Calculated properties

| formula | symmetry | system | experiment | functional | remark | γ_surf [J m-2] |
|---|---|---|---|---|---|---|
| MgZnO2 | P3m1 | (11-20) surface, 4.9 Å film | - | PET-OMat-S (machine-learned potential) | - | 1.15 |
| NbCoO4 | C2/m, #12 | (100) surface plane, 17.3 Å thick layer | - | PBEsol | doubtful: the cells may differ in a second way, such as a distortion that only some of them made, so their differences needn't come from the stated change | 1.43 |
| body-centered tetragonal indium | - | (110) surface plane, 9.7 Å thick layer | In (I4/mmm): mean surface energy = 0.674 J/m² (high temperature, near melting point) | MACE-MPA-0 (machine-learned potential) | doubtful | 0.35 |
| zincblende zinc selenide | - | (110) surface plane, 10.0 Å thick layer | surface energy = 0.6 J/m² ((110) face, fracture energy, fracture experiments) | PET-OMat-S+D3(BJ) (machine-learned potential) | - | 0.55 |
| PtSiS | P213, #198 | (001) surface plane, 11.7 Å thick layer | - | MACE-MPA-0 (machine-learned potential) | - | 0.88 |
| thortveitite (scandium disilicate) | - | (110) surface plane, 10.1 Å thick layer | - | WC | doubtful: it includes the strain energy of another functional's geometry | 1.06 |
| hcp zinc | P63/mmc, #194 | (11-20) surface plane, 9.2 Å thick layer | Zn (P63/mmc): mean surface energy = 0.83 J/m² (solid-vapor, at the melting point) | PBE | - | 1.03 |
| rock-salt RbF | Fm-3m | (001) surface, 17.2 Å film | - | SevenNet-0+D3(BJ) (machine-learned potential) | - | 0.28 |
| TlCu2S2 | I4/mmm, #139 | (101) surface plane, 7.1 Å thick layer | - | PET-OMat-S (machine-learned potential) | - | 0.32 |
| NiPdGeSi | Pmn21, #31 | (010) surface plane, 17.2 Å thick layer | - | r2SCAN | doubtful: it includes the strain energy of another functional's geometry | 1.44 |
| TaNbRu2 | P4/mmm | (110) surface, 6.4 Å film | - | PET-MAD-S 1.6 (machine-learned potential) | - | 2.68 |
| SnGe | P63/mmc, #194 | (10-10) surface plane, 13.3 Å thick layer | - | PBE+D3 | doubtful: it includes the strain energy of another functional's geometry | 0.45 |
| MnFe | Pm-3m | (110) surface, 7.8 Å film | - | MEAM (force field) | - | 1.80 |
| hafnium titanate | P21, #4 | (001) surface plane, 10.1 Å thick layer | - | PBEsol | - | 2.57 |
| K2NaAlAs2 | Ibam | (010) surface, 15.1 Å film | - | r2SCAN | doubtful: it includes the strain energy of another functional's geometry | 0.19 |
| Zn5HgTe6 | Cm, #8 | (010) surface plane, 19.5 Å thick layer | - | SevenNet-0 (machine-learned potential) | - | 0.21 |
| hexagonal molybdenum phosphide | - | (11-20) surface plane, 4.8 Å thick layer | - | SevenNet-0 (machine-learned potential) | - | 1.54 |
| VTiSi4 | P2/c, #13 | (001) surface plane, 6.1 Å thick layer | - | r2SCAN+rVV10 | doubtful: it includes the strain energy of another functional's geometry | 2.58 |
| hafnium silicate | F-43m, #216 | (110) surface plane, 5.8 Å thick layer | - | PBEsol | - | 1.54 |
| ZrMgN2 | R-3m, #166 | (11-20) surface plane, 8.0 Å thick layer | - | rVV10 | doubtful: it includes the strain energy of another functional's geometry | 2.75 |
| AgGaSbCl | R3m | (11-20) surface, 8.7 Å film | - | rSCAN | doubtful: it includes the strain energy of another functional's geometry | 0.28 |
| cubic barium chloride | Fm-3m, #225 | (111) surface plane, 4.2 Å thick layer | - | r2SCAN | - | 0.23 |
| ThSi2 | I41/amd | (110) surface, 5.8 Å film | - | PBEsol | - | 1.16 |
| Cu3Se2 | P-421m, #113 | (100) surface plane, 12.5 Å thick layer | - | PBEsol | - | 1.15 |